compound, case, theory, remark, avg. Sn polar shift ∥ a [Å], avg. Sn polar shift ∥ b [Å], polar displacement parallel to c averaged over tin sites [Å], P_ionic from formal oxidation states [μC cm⁻²]
RP-phase Sr3Sn2O7, "orthorhombic Cmc2_1, stress-free, axes of the undistorted Ruddlesden-Popper cell, a ≤ b", DFT (PBEsol), not checked against measurements, 0.007, 0.007, 0.000, 3.9
RP-phase Ca3Sn2O7, "orthorhombic Cmc2_1, stress-free, axes of the undistorted Ruddlesden-Popper cell, a ≤ b", r²SCAN+rVV10, not checked against measurements, 0.023, 0.023, 0.000, 11.7